DFT results

scalar-relativistic r2SCAN gives an isolated pair of neutral Co and Ni atoms (lowest electronic state found) an energy of the next electron configuration found above the lowest at 1.4 Å separation of 0.40 eV, an energy of the next electron configuration found above the lowest at 1.5 Å separation of 0.15 eV, an energy of the next electron configuration found above the lowest at 1.6 Å separation of 0.04 eV, an energy of the next electron configuration found above the lowest at 1.8 Å separation of 0.01 eV and an energy of the next electron configuration found above the lowest at 2 Å separation of 0.01 eV.

scalar-relativistic r2SCAN predicts that a neutral Xe atom interacting with a neutral Bi atom in vacuum (in the lowest electronic state located) has an energy of the next electron configuration found above the lowest at 3 Å separation of 0.55 eV.

scalar-relativistic r2SCAN gives a neutral S atom interacting with a neutral Mn atom in vacuum (in the lowest electronic state located) an energy of the next electron configuration found above the lowest at 0.45 Å separation of 0.64 eV, an energy of the next electron configuration found above the lowest at 0.7 Å separation of 0.42 eV, an energy of the next electron configuration found above the lowest at 0.8 Å separation of 0.57 eV, an energy of the next electron configuration found above the lowest at 0.9 Å separation of 0.41 eV, an energy of the next electron configuration found above the lowest at 1 Å separation of 0.35 eV and an energy of the next electron configuration found above the lowest at 1.1 Å separation of 0.04 eV.

scalar-relativistic r2SCAN predicts that a neutral Cl atom interacting with a neutral Cs atom in vacuum (in the lowest electronic state located) has an energy of the next electron configuration found above the lowest at 1.1 Å separation of 0.55 eV, an energy of the next electron configuration found above the lowest at 1.2 Å separation of 0.33 eV, an energy of the next electron configuration found above the lowest at 1.3 Å separation of 0.28 eV, an energy of the next electron configuration found above the lowest at 1.4 Å separation of 0.43 eV, an energy of the next electron configuration found above the lowest at 1.5 Å separation of 0.70 eV and an energy of the next electron configuration found above the lowest at 1.6 Å separation of 0.78 eV.

scalar-relativistic r2SCAN predicts that a neutral V atom interacting with a neutral Lu atom in vacuum (in the lowest electronic state located) has an energy of the next electron configuration found above the lowest at 1.1 Å separation of 0.42 eV, an energy of the next electron configuration found above the lowest at 1.3 Å separation of 0.23 eV, an energy of the next electron configuration found above the lowest at 1.4 Å separation of 0.50 eV, an energy of the next electron configuration found above the lowest at 1.5 Å separation of 0.52 eV, an energy of the next electron configuration found above the lowest at 1.6 Å separation of 0.34 eV and an energy of the next electron configuration found above the lowest at 1.8 Å separation of 0.04 eV.

scalar-relativistic r2SCAN gives an isolated pair of neutral Kr and Ir atoms (lowest electronic state found) an energy of the next electron configuration found above the lowest at 2 Å separation of 0.55 eV, an energy of the next electron configuration found above the lowest at 2.2 Å separation of 0.32 eV, an energy of the next electron configuration found above the lowest at 2.4 Å separation of 0.09 eV, an energy of the next electron configuration found above the lowest at 2.6 Å separation of 0.06 eV and an energy of the next electron configuration found above the lowest at 2.8 Å separation of 0.05 eV.

scalar-relativistic r2SCAN gives a neutral P atom interacting with a neutral Cu atom in vacuum (in the lowest electronic state located) an energy of the next electron configuration found above the lowest at 1.1 Å separation of 0.15 eV, an energy of the next electron configuration found above the lowest at 1.2 Å separation of 0.57 eV and an energy of the next electron configuration found above the lowest at 1.3 Å separation of 0.90 eV.

scalar-relativistic r2SCAN predicts that a neutral Zn atom interacting with a neutral Sr atom in vacuum (in the lowest electronic state located) has an energy of the next electron configuration found above the lowest at 0.25 Å separation of 0.25 eV, an energy of the next electron configuration found above the lowest at 0.5 Å separation of 0.48 eV, an energy of the next electron configuration found above the lowest at 0.6 Å separation of 0.15 eV, an energy of the next electron configuration found above the lowest at 0.7 Å separation of 0.60 eV, an energy of the next electron configuration found above the lowest at 0.8 Å separation of 0.99 eV and an energy of the next electron configuration found above the lowest at 1.4 Å separation of 0.92 eV.

scalar-relativistic r2SCAN gives a neutral As atom interacting with a neutral Cs atom in vacuum (in the lowest electronic state located) an energy of the next electron configuration found above the lowest at 0.3 Å separation of 0.01 eV, an energy of the next electron configuration found above the lowest at 0.35 Å separation of 0.89 eV, an energy of the next electron configuration found above the lowest at 0.4 Å separation of 0.40 eV, an energy of the next electron configuration found above the lowest at 0.45 Å separation of 0.67 eV, an energy of the next electron configuration found above the lowest at 0.5 Å separation of 0.02 eV and an energy of the next electron configuration found above the lowest at 0.6 Å separation of 0.42 eV.

scalar-relativistic r2SCAN gives a neutral Mn atom interacting with a neutral Bi atom in vacuum (in the lowest electronic state located) an energy of the next electron configuration found above the lowest at 0.35 Å separation of 0.32 eV, an energy of the next electron configuration found above the lowest at 0.4 Å separation of 0.26 eV, an energy of the next electron configuration found above the lowest at 0.7 Å separation of 0.36 eV, an energy of the next electron configuration found above the lowest at 0.8 Å separation of 0.25 eV, an energy of the next electron configuration found above the lowest at 1 Å separation of 0.75 eV and an energy of the next electron configuration found above the lowest at 1.1 Å separation of 0.24 eV.

scalar-relativistic r2SCAN gives a neutral Ru atom interacting with a neutral Te atom in vacuum (in the lowest electronic state located) an energy of the next electron configuration found above the lowest at 2 Å separation of 0.31 eV and an energy of the next electron configuration found above the lowest at 2.2 Å separation of 0.53 eV.

scalar-relativistic r2SCAN gives a neutral Be atom interacting with a neutral Cs atom in vacuum (in the lowest electronic state located) an energy of the next electron configuration found above the lowest at 0.7 Å separation of 0.96 eV, an energy of the next electron configuration found above the lowest at 1.6 Å separation of 0.98 eV, an energy of the next electron configuration found above the lowest at 1.8 Å separation of 0.74 eV, an energy of the next electron configuration found above the lowest at 2 Å separation of 0.31 eV, an energy of the next electron configuration found above the lowest at 2.2 Å separation of 0.19 eV and an energy of the next electron configuration found above the lowest at 2.4 Å separation of 0.63 eV.

scalar-relativistic r2SCAN gives an isolated pair of neutral Te and La atoms (lowest electronic state found) an energy of the next electron configuration found above the lowest at 1.2 Å separation of 0.12 eV, an energy of the next electron configuration found above the lowest at 1.4 Å separation of 0.38 eV, an energy of the next electron configuration found above the lowest at 1.5 Å separation of 0.92 eV, an energy of the next electron configuration found above the lowest at 1.6 Å separation of 0.52 eV, an energy of the next electron configuration found above the lowest at 1.8 Å separation of 0.01 eV and an energy of the next electron configuration found above the lowest at 2 Å separation of 0.51 eV.

scalar-relativistic r2SCAN gives a neutral Mo atom interacting with a neutral Bi atom in vacuum (in the lowest electronic state located) an energy of the next electron configuration found above the lowest at 0.4 Å separation of 0.02 eV, an energy of the next electron configuration found above the lowest at 0.45 Å separation of 0.42 eV, an energy of the next electron configuration found above the lowest at 0.5 Å separation of 0.37 eV, an energy of the next electron configuration found above the lowest at 1.2 Å separation of 0.98 eV, an energy of the next electron configuration found above the lowest at 1.3 Å separation of 0.95 eV and an energy of the next electron configuration found above the lowest at 1.4 Å separation of 0.20 eV.

scalar-relativistic r2SCAN predicts that a neutral Mo atom interacting with a neutral Ag atom in vacuum (in the lowest electronic state located) has an energy of the next electron configuration found above the lowest at 0.3 Å separation of 0.03 eV, an energy of the next electron configuration found above the lowest at 0.35 Å separation of 0.62 eV, an energy of the next electron configuration found above the lowest at 0.4 Å separation of 0.50 eV, an energy of the next electron configuration found above the lowest at 0.45 Å separation of 0.02 eV, an energy of the next electron configuration found above the lowest at 0.6 Å separation of 0.61 eV and an energy of the next electron configuration found above the lowest at 0.7 Å separation of 0.24 eV.

scalar-relativistic r2SCAN gives a neutral Na atom interacting with a neutral Pd atom in vacuum (in the lowest electronic state located) an energy of the next electron configuration found above the lowest at 1.1 Å separation of 0.32 eV, an energy of the next electron configuration found above the lowest at 2 Å separation of 0.88 eV and an energy of the next electron configuration found above the lowest at 2.2 Å separation of 0.71 eV.

scalar-relativistic r2SCAN gives a neutral Sr atom interacting with a neutral Ir atom in vacuum (in the lowest electronic state located) an energy of the next electron configuration found above the lowest at 2 Å separation of 0.39 eV.

scalar-relativistic r2SCAN gives a neutral Co atom interacting with a neutral Ge atom in vacuum (in the lowest electronic state located) an energy of the next electron configuration found above the lowest at 0.25 Å separation of 0.34 eV, an energy of the next electron configuration found above the lowest at 0.35 Å separation of 0.79 eV, an energy of the next electron configuration found above the lowest at 0.5 Å separation of 0.51 eV, an energy of the next electron configuration found above the lowest at 0.8 Å separation of 0.92 eV, an energy of the next electron configuration found above the lowest at 1 Å separation of 0.30 eV and an energy of the next electron configuration found above the lowest at 1.1 Å separation of 0.03 eV.

scalar-relativistic r2SCAN gives an isolated pair of neutral H and Mg atoms (lowest electronic state found) an energy of the next electron configuration found above the lowest at 0.25 Å separation of 0.53 eV, an energy of the next electron configuration found above the lowest at 0.3 Å separation of 0.49 eV, an energy of the next electron configuration found above the lowest at 0.35 Å separation of 0.47 eV, an energy of the next electron configuration found above the lowest at 0.4 Å separation of 0.49 eV, an energy of the next electron configuration found above the lowest at 0.45 Å separation of 0.55 eV and an energy of the next electron configuration found above the lowest at 0.5 Å separation of 0.65 eV.

scalar-relativistic r2SCAN gives a neutral Rb atom interacting with a neutral I atom in vacuum (in the lowest electronic state located) an energy of the next electron configuration found above the lowest at 1 Å separation of 0.65 eV, an energy of the next electron configuration found above the lowest at 1.1 Å separation of 0.58 eV, an energy of the next electron configuration found above the lowest at 1.2 Å separation of 0.07 eV, an energy of the next electron configuration found above the lowest at 1.3 Å separation of 0.52 eV, an energy of the next electron configuration found above the lowest at 1.4 Å separation of 0.17 eV and an energy of the next electron configuration found above the lowest at 1.5 Å separation of 0.39 eV.

scalar-relativistic r2SCAN predicts that an isolated pair of neutral Mn and Mo atoms (lowest electronic state found) has an energy of the next electron configuration found above the lowest at 1 Å separation of 0.37 eV, an energy of the next electron configuration found above the lowest at 1.1 Å separation of 0.26 eV, an energy of the next electron configuration found above the lowest at 1.2 Å separation of 0.12 eV, an energy of the next electron configuration found above the lowest at 1.3 Å separation of 0.04 eV, an energy of the next electron configuration found above the lowest at 1.4 Å separation of 0.02 eV and an energy of the next electron configuration found above the lowest at 1.6 Å separation of 0.01 eV.

scalar-relativistic r2SCAN gives a neutral Nb atom interacting with a neutral Pd atom in vacuum (in the lowest electronic state located) an energy of the next electron configuration found above the lowest at 0.9 Å separation of 0.68 eV, an energy of the next electron configuration found above the lowest at 1 Å separation of 0.16 eV, an energy of the next electron configuration found above the lowest at 1.1 Å separation of 0.03 eV, an energy of the next electron configuration found above the lowest at 1.2 Å separation of 0.03 eV, an energy of the next electron configuration found above the lowest at 1.3 Å separation of 0.26 eV and an energy of the next electron configuration found above the lowest at 1.4 Å separation of 0.47 eV.

scalar-relativistic r2SCAN predicts that a neutral Si atom interacting with a neutral Sr atom in vacuum (in the lowest electronic state located) has an energy of the next electron configuration found above the lowest at 1.8 Å separation of 0.89 eV, an energy of the next electron configuration found above the lowest at 2 Å separation of 0.15 eV, an energy of the next electron configuration found above the lowest at 2.2 Å separation of 0.40 eV, an energy of the next electron configuration found above the lowest at 2.4 Å separation of 0.17 eV and an energy of the next electron configuration found above the lowest at 2.6 Å separation of 0.27 eV.

scalar-relativistic r2SCAN gives a neutral Rb atom interacting with a neutral Nb atom in vacuum (in the lowest electronic state located) an energy of the next electron configuration found above the lowest at 1 Å separation of 0.61 eV, an energy of the next electron configuration found above the lowest at 1.1 Å separation of 0.02 eV, an energy of the next electron configuration found above the lowest at 1.2 Å separation of 0.01 eV, an energy of the next electron configuration found above the lowest at 1.3 Å separation of 0.39 eV, an energy of the next electron configuration found above the lowest at 1.4 Å separation of 0.93 eV and an energy of the next electron configuration found above the lowest at 1.8 Å separation of 0.76 eV.